Task: estimate the optB86b-vdW on r²SCAN geometries result for dissolved Os in TiSi2 (Fddd) (rich limits set by the pure elements or spontaneous vacancies, ignoring other compounds) (remark: the same calculation in r2SCAN missed its lab check).
Answer: equilibrium activation energy of diffusion by Ti vacancies, from its most stable site (Ti-rich) 7.95 eV and equilibrium activation energy of diffusion by Ti vacancies, from its most stable site (Si-rich) 6.21 eV

Q: What does RPBE on r²SCAN geometries give for iridium impurity atoms dissolved in titanium silicide TiSi (Pnma, #62) (chemical potentials bounded by the elemental phases or spontaneous vacancy formation, competing compounds not considered) (remark: the same calculation in r2SCAN missed its lab check)?
A: The equilibrium activation energy of diffusion by Ti vacancies, from its most stable site (Ti-rich) is 8.16 eV and the equilibrium activation energy of diffusion by Ti vacancies, from its most stable site (Si-rich) is 4.18 eV.

Q: What does RPBE on r²SCAN geometries give for beryllium impurity atoms dissolved in titanium carbide TiC (Fm$\bar{3}$m, #225) (chemical potentials bounded by the elemental phases or spontaneous vacancy formation, competing compounds not considered) (remark: the same calculation in r2SCAN missed its lab check; this route is in doubt)?
A: The equilibrium activation energy of diffusion by Ti vacancies, from its most stable site (Ti-rich) is 8.69 eV and the equilibrium activation energy of diffusion by Ti vacancies, from its most stable site (C-rich) is 7.55 eV.